Simulation summary

MgBe2N2 (P-3m1), (10-11) surface, 13.6 Å film
functional: r²SCAN
ionization potential (IP): 4.10 eV

BaMgO2 (Pnma), (001) surface, 12.0 Å film
functional: WC
ionization potential (IP): 4.51 eV

K2PtCl6-type Rb₂HfCl₆, (111) facet, film thickness 17.5 Å
functional: LDA
ionization potential (IP): 7.09 eV

tetragonal Rb₂RuCl₅Br (I4mm), (100) facet, film thickness 10.6 Å
functional: r²SCAN
ionization potential (IP): 6.10 eV

monoclinic Al₂Te₃ (Cc), (010) facet, film thickness 6.3 Å
functional: MGGAC
ionization potential (IP): 5.82 eV

RbH2OF (Pnma), (010) surface, 4.1 Å film
functional: HISS
remark: doubtful: the cells may differ in a second way, such as a distortion that only some of them made, so their differences needn't come from the stated change
ionization potential (IP): 8.23 eV

NaIBr2 (P63/mmc), (11-20) surface, 11.5 Å film
functional: HSE06
ionization potential (IP): 6.68 eV

monoclinic Pb₃SSe₂ (P2₁/m), (010) facet, film thickness 6.4 Å
functional: HSE06
ionization potential (IP): 4.90 eV